ωB97X-D3(BJ) gives gaseous Y(OAc)3⁻ (doublet, anion of: tris(acetato)yttrium) (remark: the ion is at best metastable) a charge on the Y atom from Hirshfeld population analysis (HPA) of 0.25 e, a least positive Hirshfeld charge on one acetato ligand of -0.43 e, a most positive Hirshfeld charge on one acetato ligand of -0.40 e, a Hirshfeld spin population on the Y atom of 0.86, a lowest Hirshfeld spin population on one acetato ligand of 0.02 and a highest Hirshfeld spin population on one acetato ligand of 0.06.